Computed values

1. TiN (space group Fm$\bar{3}$m), cleavage along a (100) plane doped with Si at Ti sites, 2.79 Si/nm² (1 per 4 in-plane primitive cells), charge-neutral cell, cleaved between planes 2.12 Å apart, Ti and N in the outermost layer of both faces: r2SCAN meta-GGA traction (at a rigid opening of 2.2 Å) 2.39 GPa
2. Ir (space group Fm$\bar{3}$m), cleavage along a (111) plane doped with Mn at Ir sites, 3.91 Mn atoms/nm² (1 per 4 primitive surface cells), charge-neutral supercell, cleaved between atomic layers 2.22 Å apart: r2SCAN meta-GGA traction (at a rigid opening of 0.25 Å) 34.4 GPa, traction (at a rigid opening of 0.45 Å) 40.4 GPa, traction (at a rigid opening of 0.65 Å) 37.7 GPa, traction (at a rigid opening of 0.9 Å) 30.2 GPa, traction (at a rigid opening of 1.4 Å) 15.8 GPa, traction (at a rigid opening of 2.2 Å) 4.64 GPa
3. MoSi2 (space group I4/mmm), cleavage through a sheet of interstitial O in the (001) plane, C11b structure, 2.44 O per nm² or 1 per 4 primitive cells of the plane, neutral cell, cut between atomic planes 1.33 Å apart, with Si outermost on both sides: r2SCAN meta-GGA traction (at a rigid opening of 0.25 Å) 23.1 GPa, traction (at a rigid opening of 0.45 Å) 29.2 GPa, traction (at a rigid opening of 0.56 Å) 29.8 GPa, traction (at a rigid opening of 0.65 Å) 29.5 GPa, traction (at a rigid opening of 0.9 Å) 26.6 GPa, traction (at a rigid opening of 1.4 Å) 14.7 GPa
4. CdSe (space group F$\bar{4}$3m), brittle cleavage parallel to the (111) crystallographic plane, split across an interplanar gap of 2.65 Å, exposing cadmium on one face and selenium on the opposite face: r2SCAN meta-GGA traction (at a rigid opening of 1.4 Å) 7.03 GPa, traction (at a rigid opening of 1.9 Å) 4.16 GPa, traction (at a rigid opening of 2.6 Å) 2.10 GPa, traction (at a rigid opening of 3.6 Å) 0.80 GPa
5. SrF2 (space group Fm-3m), cleavage on the (110) plane, fluorite-type structure, cut between atomic planes 2.05 Å apart, with Sr and F outermost on both sides: r2SCAN meta-GGA traction (at a rigid opening of 1.05 Å) 7.36 GPa, traction (at a rigid opening of 1.4 Å) 5.07 GPa, traction (at a rigid opening of 1.9 Å) 2.78 GPa, traction (at a rigid opening of 2.6 Å) 1.09 GPa, traction (at a rigid opening of 3.6 Å) 0.30 GPa
6. PtSi (space group Pnma), brittle cleavage parallel to the (101) crystallographic plane, MnP-type cell with c > a > b, cleaved at a 0.78 Å layer spacing, leaving Si atoms topmost on each face: r2SCAN meta-GGA (remark: in r2SCAN the structure is unstable, or nearly so, even before it's strained) traction (at a rigid opening of 0.15 Å) 15.1 GPa, traction (at a rigid opening of 0.3 Å) 23.5 GPa, traction (at a rigid opening of 0.45 Å) 27.2 GPa, traction (at a rigid opening of 0.55 Å) 27.8 GPa, traction (at a rigid opening of 0.6 Å) 27.7 GPa, traction (at a rigid opening of 0.8 Å) 24.7 GPa